Within r²SCAN, Mg substituting for Sn (Mg_Sn) in NiAs-type CuSn (substitution level 1/16) is found to have a substitution energy E_sub of -0.21 eV.

A neutral vacancy on the C sublattice (V_C) in Sn3Ge4C in P3m1 (32-atom cell, chemical potentials of the pure elements) was studied in r²SCAN (remark: doubtful), where its defect formation enthalpy ΔHf equals -2.07 eV.

The (010) surface of Cd5S2Se2Te in Cm (6.4 Å film) was studied in GGA-PBEsol, where its IP equals 5.64 eV.

The (010) face of Bi3SeS3 in P21/m (d_slab = 5.7 Å) was studied in r²SCAN, where its workfunction equals 4.52 eV.

The (100) surface of GaAl4PAs4 in Imm2 (8.0 Å film) was studied in r2SCAN+D4, where its IP equals 5.66 eV.

Within HSE, Ag substituting for Hg in Rb2K2HgP2 in R-3m (1 in 4) is found to have a calculated maximum gap around the Fermi energy of 0.774 eV, a total magnetic moment per cell of 1 Bohr magnetons and a largest on-site spin moment of 0.172 Bohr magnetons.

A neutral Ti-on-Nb antisite (Ti_Nb) in zirconium titanium niobium nitride Zr2Ti3NbN6 in P3m1 (periodic cell with 48 atoms) was studied in MS0 (remark: doubtful: the cells may differ in a second way, such as a distortion that only some of them made, so their differences needn't come from the stated change), where its DOS near EF (about ±0.4 eV) equals 0.376 states/eV per atom.

Within HISS, the (110) face of potassium copper hydride KCuH2 in C2/m (d_slab = 16.6 Å) is found to have a calculated bandgap of 2.86 eV.

Within DFT-LDA, the (100) face of cobalt niobium germanide CoNbGe2 in P4/nmm (d_slab = 9.2 Å) is found to have a DOS near EF (about ±0.2 eV) of 0.646 states/eV per atom.

Within r²SCAN, neutral O in an interstitial position (O_i) in indium gallium antimonide In6GaSb7 in P1 (periodic cell with 28 atoms) is found to have a largest host-atom relaxation distance of 0.545 Å.

NbMo2Pt intermetallic in P42/mmc was studied in AM05, where its DOS near EF (about ±0.4 eV) equals 1.128 states/eV per atom.

Within mTASK, TiNb2Mo6 in P-1 is found to have a DOS near EF (about ±0.2 eV) of 0.588 states/eV per atom.